DFT results

The band of the Si-N stretch of NH2 bonded to Si (mixed with the motion of the slab's own bonds; 3 modes per cell) at the reacting site before the step N-H* + Hf(NEtMe)4 → N-Hf(NEtMe)3* + HNEtMe on α-cristobalite SiO2(101) with 4.9 NH2 per nm² (1.6 nm² cell) was studied in r2SCAN+rVV10 (remark: such values missed their lab check in r2SCAN+rVV10; one of several forms of this termination), where its lowest harmonic normal-mode frequency within the band equals 873 cm-1, its ν̃_harm of the band's highest-wavenumber component equals 897 cm-1, its harmonic frequency ω seen with the IR field perpendicular to the surface plane equals 897 cm-1 and its band position (harmonic, electric vector parallel to the surface) equals 873 cm-1.
Within r2SCAN+rVV10, the band of the antisymmetric C-H stretch of CH3 bonded to C (2 modes per cell) at the reacting site after the step Si-H* + Si(nPr)Cl3 → Si-Si(nPr)Cl2* + HCl on Si(100)-(2×1)-H phase with all dimers doubly occupied as H–Si–Si–H (1.2 nm² surface cell) (remark: the product may have lower forms) is found to have a lowest harmonic normal-mode frequency within the band of 3086 cm-1 and a ν̃_harm of the band's highest-wavenumber component of 3093 cm-1.
Within r2SCAN+rVV10, the band of the rock of SiH3 bonded to Ge (2 modes per cell) at the reacting site after the step SiH4(g) → SiH3* + H* (at two bonded surface atoms (bare Ge and bare Ge)) on otherwise H-covered Ge(110) (1.4 nm² cell) (remark: the product may have lower forms) is found to have a lowest harmonic normal-mode frequency within the band of 503 cm-1 and a ν̃_harm of the band's highest-wavenumber component of 511 cm-1.
The band of the bend of OH bonded to two Hf (the lower in wavenumber of 2 such; 2 modes per cell) at the reacting site before the step OH* + EtSH → SEt* + H2O on hydroxylated monoclinic HfO2(-111), with 2.3 terminal OH and 2.3 bridging OH per nm² (1.3 nm² cell) was studied in r2SCAN+rVV10 (remark: such values missed their lab check in r2SCAN+rVV10), where its lowest harmonic normal-mode frequency within the band equals 923 cm-1 and its ν̃_harm of the band's highest-wavenumber component equals 943 cm-1.
Within r2SCAN+rVV10, the band of the Si-F stretch of F bonded to Si (mixed with the motion of the slab's own bonds; 9 modes per cell) on β-Si3N4(0001) with 6.0 F and 6.0 NH per nm² (1.5 nm² surface cell) (remark: such values missed their lab check in r2SCAN+rVV10) is found to have a lowest harmonic normal-mode frequency within the band of 873 cm-1, a ν̃_harm of the band's highest-wavenumber component of 908 cm-1, a harmonic frequency ω seen with the IR field perpendicular to the surface plane of 908 cm-1 and a band position (harmonic, electric vector parallel to the surface) of 874 cm-1.